{"compound": "BeAg2SnSe4", "space_group": "I-4", "method": "DFT (PBEsol)", "remark": "doubtful", "calculated max. energy gap near EF [eV]": 0.534}
{"compound": "intermetallic TaIrRhZn", "space_group": "I-4m2", "method": "HISS", "DOS within ~0.4 eV of EF [states/eV per atom]": 0.214}